Simulation summary

A Si atom (bonded to 4 O, and to N of the surface) of intact adsorbed Si(OEt)4 on beta-Si3N4 (0001) (clean surface) (0.67 nm⁻² coverage) was studied in r2SCAN+rVV10 (remark: the surface is metastable, as it has a lower form; partly dissociated, with a bond stretched by over 18%), where its smallest bonded Si–O distance equals 1.63 Å, its maximum Si–O bond length equals 1.99 Å, its Si(adsorbate)-N(surface) bond distance equals 1.75 Å and its Δz above the uppermost heavy atom of the adsorbate-free surface equals 1.4 Å.

A Si atom (bonded to 4 O, and to N of the surface) of intact adsorbed Si(OEt)4 on adsorbate-free cubic-phase TaN(100) with structural distortion (0.65 nm⁻² coverage) was studied in r2SCAN+rVV10 (remark: the thin slab distorts; the surface is metastable, as it has a lower form), where its smallest bonded Si–O distance equals 1.65 Å, its maximum Si–O bond length equals 1.85 Å, its Si(adsorbate)-N(surface) bond distance equals 1.74 Å and its Δz above the uppermost heavy atom of the adsorbate-free surface equals 1.8 Å.